crystal  space group  theory  remark  mixing energy relative to Cu and Co in the Fm-3m structure [meV/atom]
CoCu  P4/mmm  DFT (PBEsol)  doubtful: it includes the strain energy of another functional's geometry  177.1